Calculated properties

Q: What does r²SCAN give for LaAl4 [I4/mmm]?
A: The Bader partial charge averaged over La sites is 1.32 e and the Bader partial charge averaged over Al sites is -0.33 e.

Q: What does r²SCAN give for La₈Al₂Ge [C2/m, no. 12]?
A: The Bader partial charge averaged over La sites is 0.66 e, the Bader partial charge averaged over Al sites is -1.69 e and the Bader partial charge averaged over Ge sites is -1.91 e.

Task: estimate the r²SCAN result for Hf₂CuAu [P4mm, no. 99].
Answer: Bader partial charge averaged over Cu sites -0.53 e and Bader partial charge averaged over Au sites -1.22 e

Q: What does r²SCAN give for Bi₃ScMo₂O₁₂ [C2/c, no. 15]?
A: The Bader partial charge averaged over Bi sites is 2.06 e, the Bader partial charge averaged over Sc sites is 2.13 e, the Bader partial charge averaged over Mo sites is 2.73 e and the Bader partial charge averaged over O sites is -1.15 e.